Calculated properties

Task: estimate the DLPNO-CCSD(T)/CBS//B3LYP-D4 plus ωB97M-V/SMD solvation result for aqueous Ge-Si scission with HF2⁻ as the etching species (Ge(SiH3)(OH)2-SiH3 cluster for SiGe) (extra explicit waters: 3, etchant: 1 M, mechanism: direct (no adduct), path: alternative to the lowest found) (remark: this method missed its lab check; ωB97M-V's barriers for Ge and SiGe are far above those from measured etch rates).
Answer: Gibbs free energy barrier at 25 °C (largest rise from the reactants or any preceding minimum) 143.8 kJ mol⁻¹

Task: estimate the ωB97M-V/SMD//B3LYP-D4 result for the aqueous cleavage of the Si-O bond of Si(CH2NH2)(OH)2-OSiH3 (a cluster model of a low-k film or a silane's monolayer) by OH⁻ (microsolvated by 3 extra waters, 1 mol/L etchant, associative route) (remark: this method missed its lab check).
Answer: Gibbs free energy barrier at 25 °C (largest rise from the reactants or any preceding minimum) 60.1 kJ mol⁻¹, log10 of the per-bond transition state theory rate in s⁻¹ at 25 °C in 1 M etchant 2.3 and decimal logarithm of the second-order Eyring rate coefficient per bond in dm³ mol⁻¹ s⁻¹ at 25 °C and infinite dilution 8.8

Task: estimate the r2SCAN-D4/SMD//B3LYP-D4 result for the Si–O bond-breaking step in the wet etching of SiO2 (modeled by the Si(OSiH3)(OH)2-OSiH3 cluster) by aqueous HO2⁻ with retention of the etchant's O–O bond (microsolvated by 3 extra waters, 1 mol/L etchant, associative route) (remark: this method missed its lab check).
Answer: Gibbs free energy barrier at 25 °C (largest rise from the reactants or any preceding minimum) 66.8 kJ mol⁻¹ and log10 of the per-bond transition state theory rate in s⁻¹ at 25 °C in 1 M etchant 1.1

Task: estimate the ωB97M-V/SMD//B3LYP-D4 result for the aqueous cleavage of the Si-N bond of Si(NH2)3-NH2 (a cluster model of silicon nitride) by NH2OH (by its O) (3 further explicit waters, etchant at 1 mol/L, an alternative to the lowest path found, associative path) (remark: this method missed its lab check; ωB97M-V's Si-N barriers are far below those from measured etch rates).
Answer: Gibbs free energy barrier at 25 °C (largest rise from the reactants or any preceding minimum) 68.2 kJ mol⁻¹

Task: estimate the ωB97M-V/C-PCM//B3LYP-D4 result for the wet-etch step in which aqueous F⁻ with NH4⁺ cleaves the Si-Si bond of Si(SiH3)2(OH)-SiH3 (cluster model of Si) (3 extra explicit H2O, preassociated etchant at 1 mol/L, alternative to the lowest path found, direct route, no adduct) (remark: this method missed its lab check; rough, as a constrained structure stands in for a saddle).
Answer: Gibbs free energy barrier at 25 °C (largest rise from the reactants or any preceding minimum) 79.5 kJ mol⁻¹

Task: estimate the LC-ωPBE-D3(BJ)/SMD//B3LYP-D4 result for the breaking of the Zr-O bond in a cluster model of ZrO2, ZrF3-OZr(OH)3, by HF with H3O⁺ participation in the aqueous phase (3 further explicit waters, etchant at 1 mol/L, its parts already together, a second alternative to the lowest path found, a path on which the metal first binds the new group) (remark: this method missed its lab check; the metal has fewer neighbors than in many solids, so may react far more easily than its film; the metal may hold too few waters; ωB97M-V's barriers on metals are below measured ones; forms with a further bridge, which can be much lower, were left out).
Answer: Gibbs free energy barrier at 25 °C (largest rise from the reactants or any preceding minimum) 64.5 kJ mol⁻¹

Q: What does DLPNO-CCSD(T)/CBS//B3LYP-D4 plus ωB97M-V/SMD solvation give for Si-O bond breaking by HF(aq) in a cluster model of HSQ (SiH2(OH)-OSiH3) (microsolvated by 3 extra waters, 1 mol/L etchant, associative route) (remark: this method missed its lab check)?
A: The Gibbs free energy barrier at 25 °C (largest rise from the reactants or any preceding minimum) is 60.1 kJ mol⁻¹ and the log10 of the per-bond transition state theory rate in s⁻¹ at 25 °C in 1 M etchant is 2.3.

Q: What does ωB97M-V/SMD//B3LYP-D4 give for the aqueous cleavage of the Si-Si bond of Si(OH)3-SiH3 (a cluster model of silicon) by F⁻ (3 further explicit waters, etchant at 1 mol/L, associative path) (remark: this method missed its lab check)?
A: The Gibbs free energy barrier at 25 °C (largest rise from the reactants or any preceding minimum) is 46.8 kJ mol⁻¹, the log10 of the per-bond transition state theory rate in s⁻¹ at 25 °C in 1 M etchant is 4.6 and the decimal logarithm of the second-order Eyring rate coefficient per bond in dm³ mol⁻¹ s⁻¹ at 25 °C and infinite dilution is 4.6.

Q: What does ωB97M-V/SMD//B3LYP-D4 give for Si(OSiH3)3–OSiH3 + H3O⁺(aq) (Si–O acid hydrolysis, SiO2 cluster model) (extra explicit H2O: 3, etchant: 1 M, path: second alternative to the lowest found, mechanism: associative) (remark: this method missed its lab check; probably too high, as the hydronium must stay beside the bond)?
A: The Gibbs free energy barrier at 25 °C (largest rise from the reactants or any preceding minimum) is 102.8 kJ mol⁻¹.

Q: What does DLPNO-CCSD(T)/CBS//B3LYP-D4 plus ωB97M-V/SMD solvation give for the Si-Cl cleavage reaction between the OH⁻ anion and halogen-etched silicon in aqueous media (cluster model: SiH2(SiH3)-Cl) (adduct-free direct pathway, 1 M etchant, 3 added explicit waters) (remark: this method missed its lab check; rough, as its top isn't a saddle)?
A: The Gibbs free energy barrier at 25 °C (largest rise from the reactants or any preceding minimum) is 31.4 kJ mol⁻¹ and the log10 of the per-bond transition state theory rate in s⁻¹ at 25 °C in 1 M etchant is 7.3.

Task: estimate the DLPNO-CCSD(T)/CBS//B3LYP-D4 plus ωB97M-V/SMD solvation result for the Si–O bond-breaking step in the wet etching of SiO2 (modeled by the Si(OH)F2-OSiH3 cluster) by aqueous HO2⁻ with retention of the etchant's O–O bond (associative alternative to the lowest reaction path identified, at 1 M etchant with 3 more explicit waters) (remark: this method missed its lab check).
Answer: Gibbs free energy barrier at 25 °C (largest rise from the reactants or any preceding minimum) 85.8 kJ mol⁻¹

Task: estimate the ωB97M-V/SMD//B3LYP-D4 result for the aqueous oxidation of the Si-H bond of Si(SiH3)2(OH)-H (a cluster model of silicon) by peracetic acid (3 further explicit waters, etchant at 1 mol/L, multistep oxidation) (remark: this method missed its lab check).
Answer: Gibbs free energy barrier at 25 °C (largest rise from the reactants or any preceding minimum) 97.9 kJ mol⁻¹, log10 of the per-bond transition state theory rate in s⁻¹ at 25 °C in 1 M etchant -4.4 and decimal logarithm of the second-order Eyring rate coefficient per bond in dm³ mol⁻¹ s⁻¹ at 25 °C and infinite dilution -4.4